r²SCAN+rVV10//rev-vdW-DF2 run on reaction between surface-bound H2 and F that leaves HF and H adsorbed on an IrSi(011) surface terminated by silicon (axis lengths b < a < c) (remark: not checked against measurements) finished: energy of reaction with all species adsorbed separately = 0.97 eV
PBE0-D3(BJ)/SMD//B3LYP-D4 run on reaction of Si(OH)3(OGe(OH)3) with H2O2 in water to yield Ge(OH)3(OOH) and Si(OH)4, pure water as a continuum only, non-dissociated solutes at 1 mol/L (remark: checked against only a few measurements) finished: reaction Gibbs energy ΔrG at 25 °C = 17.9 kJ/mol
DFT-r2SCAN run on a-InGaO (In:Ga = 1:1), O atom (bonded to 2 In and 1 Ga; 2.56 Å from the defect) at interstitial H (charge -1; as a hydroxyl; nearest metals Ga at 2.5 Å, In at 2.6 Å, In at 2.8 Å, In at 2.9 Å and In at 3.0 Å) (remark: such values missed their lab check; a learned potential made the glass; metals trap two of the electrons, and in HSE06 such forms are almost never as stable as charge +1; includes a lasting rearrangement of the glass) finished: electric quadrupole coupling constant C_Q of the O-17 nucleus = 6.05 MHz, EFG tensor asymmetry = 0.36
DFT-PBEsol run on Rh (Fm-3m), Si migration by the vacancy mechanism, path: the lowest for long-range travel, on Rh's site, paired with a vacancy of Rh finished: migration barrier = 1.31 eV
transition-state theory on HSE06-D3(BJ)//r²SCAN+rVV10 run on H-capped germanium (100)-(2×1) surface, one H on each atom of the dimers, PH3 adsorbed, 1.28 nm² periodic slab, gas held at 10 Pa (remark: not checked against measurements) finished: common logarithm of the fraction of sites occupied by the intact molecule at equilibrium at 250 °C, disregarding reactions = -7.5
HSE06 on r²SCAN geometries run on amorphous InGaZnO4, Ga atom (bonded to 4 O at 1.78 to 1.90 Å), quenched sample no. 8, free of defects (remark: such values missed their lab check; a learned potential made the glass) finished: ⁷¹Ga quadrupolar coupling constant C_Q = 23.9 MHz
r²SCAN+rVV10//rev-vdW-DF2 run on reaction Ru(C6H6)(chd)* → Ru(cyclo[CCHCHCHCHCH])(chd)* + H* on Ru(0001), chd: 1,3-cyclohexadiene (remark: the same calculation in rev-vdW-DF2 missed its lab check) finished: reaction barrier measured from the adsorbed reactant = 0.74 eV, transition-state energy referenced to the vapor-phase reactant = -1.41 eV
DFT-r2SCAN run on SiO2/Si0.75Ge0.25(001) strained to Si, Si dangling bond (backed by two Si and one Ge, a centre of the Pb family) near the interface, 0.9 Å into the Si0.75Ge0.25 from interface 1, total charge -1, reaction: Si-H + H in a bond of the channel → bare Si + H2 (remark: one path at one site in one model; the bonds that change differ from those named; the products have a lower arrangement; the same calculation in HSE06 missed its lab check) finished: back-reaction barrier, Eb,rev = 0.71 eV, ΔE_rxn = 0.11 eV